We ran r2SCAN on trigonal SrSnWO6 (P-31c) and found that its energy above the ground-state hull is 128 meV atom⁻¹, its E_coh is 5.76 eV/atom, its ρ is 6.19 g/cm³ and its ΔEf with SOC is -2.414 eV/atom.